Li₈H₆O₆BrCl in Pm by PBEsol+D3(BJ) (remark: doubtful: it includes the strain energy of another functional's geometry) => energy of mixing from Li4H3O3Br and Li4H3O3Cl in the P21/m structure 1.444 meV/atom